DFT results

Formula & Symmetry & System & Functional & Remark & Result \\
\hline
bare Ru(0001) surface & - & surface Ru atom (bonded to 9 Ru, and to N of the adsorbate; 0.1 Å above the adsorbate-free surface's top heavy atom) beside intact adsorbed NH3, coverage = 0.99/nm2 & PBEsol ΔSCF on r²SCAN+rVV10 geometries & - & core-level Ru 3d5/2 binding energy (from the Fermi level, calibrated to one measured line) 279.87 eV; core-level Ru 3d5/2 binding-energy shift (relative to the substrate's own line) -0.13 eV \\
diamond cubic Si & Fd-3m & Rh on Si's site, charge 0, spin 1/2, about C3v symmetry, nucleus: Rh with 4 Si at 2.30 to 2.34 Å, part of the defect, 2.34 Å from the atom with the most spin & DD-PBE0 on HSE06 geometries & transition-metal guests' couplings missed their lab check; sensitive to the k-mesh; the orbital term is left out, and may be large & isotropic ¹⁰³Rh hyperfine coupling a -0.83 MHz; axial ¹⁰³Rh hyperfine coupling b (A∥ = a + 2b) -16.2 MHz \\